DFT results

Within r2SCAN+rVV10, RuO4 adsorbed on a-Si3N4 with an areal density of 4.3 per nm² for NH2 and 4.3 per nm² for NH (supercell area of 1.16 nm²) (remark: not checked against measurements; an electron probably moves on adsorption; its electronic state is in doubt; one patch of a glass that a learned potential made; the slab has a lower form) is found to have an adsorption energy for molecular (undissociated) adsorption, negative if favorable of -1.02 eV.

Within r2SCAN-D4//ωB97X-D3(BJ), the gas-phase dissociative electron attachment e⁻ + Ru(allyl)Br(CO)2 → Ru(allyl)Br(CO)⁻ + CO (remark: not checked against measurements) is found to have a 0 K thermochemical limit for the reaction of -0.28 eV.

Within RPBE//rev-vdW-DF2, the elementary step CCCHO* + * → CCCO* + H* on Ru(10-15) (remark: not checked against measurements) is found to have a reaction energy relative to isolated adsorbed species, without coadsorbate interactions of -0.23 eV.

The reaction [CH3O3S]* + HfCp(NMe2)3 → NMe2* + [CH3O3S]Hf(C5H5)(NMe2)2* (HfCp(NMe2)3 = (cyclopentadienyl)tris(dimethylamido)hafnium) at a full inhibitor layer of methanesulfonic acid (bound by MeSO3H + OH* → CH3SO3* + H2O; 4.2 per nm²), less one molecule per cell, on a-HfO2 slab with 6.7 surface OH per nm² (10 Pa gas pressure, 1.19 nm² cell) was studied in transition-state theory on optB88-vdW//r2SCAN+rVV10 (remark: not checked against measurements; from a constrained structure, not a true saddle; one patch of a glass that a learned potential made; the reference layer relaxed to a lower form; with estimated vibrations), where its common logarithm of the forward reaction rate coefficient (per second, from the adsorbed state) at 250 °C equals -9.2.

Te on O's site in alpha-quartz SiO2 [P3221] (net spin 1 μB at charge +1 and 0 μB at charge 0) was studied in r²SCAN (remark: such values missed their lab check), where its Franck–Condon shift dFC in charge state +1, from the geometry of charge state 0 equals 0.89 eV, its Huang–Rhys factor S for relaxation in charge state +1 from the geometry of charge state 0 equals 19, its ħω_eff, charge state q = +1, along the +1/0 configuration coordinate equals 33 meV, its Franck–Condon shift dFC in charge state 0, from the geometry of charge state +1 equals 0.92 eV, its Huang–Rhys factor S for relaxation in charge state 0 from the geometry of charge state +1 equals 20 and its ħω_eff, charge state q = 0, along the +1/0 configuration coordinate equals 34 meV.

Within r2SCAN + transition-state theory, missing oxygen atom in a low-density amorphous InGaZnO4 network of 5.24 g/cm³ (S5 (168-atom structural model)) (remark: a learned potential made the glass; not checked against measurements; corrected for the glass's own relaxation) is found to have a log10 of the defect diffusion coefficient in cm²/s at 100 °C, with the Fermi level at the CBM and trapping at charge 0 of -27.1, a log10 of the defect diffusion coefficient in cm²/s at 200 °C, with the Fermi level at the CBM and trapping at charge 0 of -21.3, a log10 of the defect diffusion coefficient in cm²/s at 300 °C, with the Fermi level at the CBM and trapping at charge 0 of -17.5 and a log10 of the defect diffusion coefficient in cm²/s at 400 °C, with the Fermi level at the CBM and trapping at charge 0 of -14.9.

the gas-phase reaction B(NH2)3 → B(NH2)2 + NH2 was studied in a collision-limit estimate on r2SCAN-D4//PBE0-D3(BJ) (remark: not checked against measurements), where its log10 of the upper limit to the high-pressure-limit rate constant (s⁻¹) at 200 °C equals -36.0, its log10 of the upper limit to the high-pressure-limit rate constant (s⁻¹) at 300 °C equals -26.5 and its log10 of the upper limit to the high-pressure-limit rate constant (s⁻¹) at 400 °C equals -19.9.

An ordered monolayer of the silanetriol C8H20O3Si (O-H* + R-Si(OH)3 → O-Si(OH)2R* + H2O, R = octyl) on 4H-SiC(0001), with one OH on each top Si atom was studied in rev-vdW-DF2 (remark: this kind of calculation missed its lab check; on the hexagonally stacked one of this polytype's two terraces; the silanes aren't cross-linked), where its coverage Γ of lowest E per molecule (tested at 3.49, 4.07 and 4.88) equals 3.49 molecules/nm².

An O atom (neighbours Ga at 1.83 Å (which has 5 O), Ga at 1.86 Å (4 O), Zn at 2.06 Å (5 O)) in amorphous InGaZnO_x (In/Ga/Zn molar ratio 1/4/1) (no defects, quench #1) was studied in r²SCAN (remark: not checked against measurements; a learned potential made the glass), where its initial-state oxygen 1s core-electron binding energy minus its mean value in the film without defects equals -0.30 eV.

Within RPBE on rescaled rev-vdW-DF2 geometries, Ge_Si in PtSi(011) (Si-terminated, top-plane site) (b < a < c setting) (remark: the same calculation in rev-vdW-DF2 missed its lab check on pure metals) is found to have a substitutional formation energy E_form (Ge supplied by solid germanium, Si removed to solid silicon) of -0.25 eV and an E_segr from a like site at 5.1 Å depth to this site (negative if exothermic) of -0.75 eV.

Sr-Ge co-doped wurtzite AlN with 12.5% Sr and 12.5% Ge on the cation sites (cell and ions relaxed to zero stress, one Al36Sr6Ge6N48 SQS cell, single ferroelectric domain) was studied in GGA-PBEsol (remark: the same calculation in r2SCAN+rVV10 missed its lab check), where its d33 piezoelectric coefficient equals 5.9 pm/V, its d31 piezoelectric coefficient equals -2.6 pm/V, its d15 piezoelectric coefficient equals -4.9 pm/V and its piezoelectric strain coefficient d33,f of a laterally clamped film, along c equals 4.24 pm/V.

A C atom (bonded to N and 2 C; 3.3 Å above the adsorbate-free surface's top heavy atom) of intact adsorbed benzotriazole on pristine TiN(100) (adsorbed at an areal density of 0.86/nm²) was studied in RPBE ΔSCF on r2SCAN+rVV10 geometries (remark: its lab check passed, but had no case like this), where its C 1s core-level binding energy (CLBE, Fermi-level reference, aligned to one measured peak) equals 285.94 eV.

The reaction HF(g) → HF(surface, split or whole) on HF-modified wurtzite ZnO(10-10) (0.7 molecules/nm² adsorbed on the clean surface) (cell area 1.34 nm²) was studied in rev-vdW-DF2//r2SCAN+rVV10 (remark: not checked against measurements), where its average ΔE of reaction over the coverage range from zero to the present coverage equals -1.32 eV.

Within rev-vdW-DF2 on r2SCAN+rVV10 geometries, one H2O molecule in a-SiBCN (8 at.% H, Si28B24N54C8H10 supercell) (remark: not checked against measurements; the glass is a bond-switching model; for the intact gas, which may also react with the glass; may be too low, as a cell with no path isn't counted; in some cells what the saddle joins is unconfirmed, or the barrier is only a lower bound for its path, or a lower path may be missing, or the gas only turns or shifts at the saddle) is found to have a gas permeation barrier, taken as the maximum insertion energy along the easiest path through the glass with respect to the free gas (median of 4 supercells) of 0.39 eV and an energy barrier for diffusion along the easiest path through the glass (highest point minus lowest-energy site, median of 4 supercells) of 1.47 eV.

Within HSE, gallium-doped wurtzite AlN (8.33% of cation sites) (fully relaxed, single Al44Ga4N48 SQS) (remark: the same calculation in r2SCAN+rVV10 missed its lab check) is found to have a high-frequency dielectric constant perpendicular to the c axis of 4.20 and an ε∞,∥ of 4.38.

Ru replacing Ti at the (011) twin boundary in C54-phase TiSi2 (substituting on the most compressed Ti site, one solute atom per 1.13 nm², with a the shortest axis and c the longest) was studied in r²SCAN (remark: not checked against measurements), where its impurity segregation energy with respect to a substitutional lattice site in bulk TiSi2 (negative if bound) equals 0.09 eV.